Computed values

Crystal	Space group	System	Method	Longitudinal modulus, as AMSET was given it [GPa]
Cd2HgTe3	Cmc21	temperature: 600, bands: hse06, carriers: holes, doping: 19	strained cells' stresses (r²SCAN+rVV10)	60
3R-CuO2Rh	-	temperature: 600, bands: hse06, carriers: holes, doping: 21	strained cells' stresses (r²SCAN)	249
sulvanite-type copper vanadium telluride	P-43m	temperature: 600, bands: hse06, carriers: holes, doping: 19	strained cells' stresses (r²SCAN)	59
BrClGe2Si2	P-3m1	temperature: 300, bands: hse06, carriers: electrons, doping: 19	strained cells' stresses (r²SCAN+rVV10)	62